Simulation summary

[PBE] Ba5SrGaBiO2 (Pmm2) (remark: doubtful: the cell and its end members may not have kept one structure): E_mix (ref. Ba₆GaBiO₂ and Sr₆GaBiO₂, both P4/mmm) = 7.643 meV atom⁻¹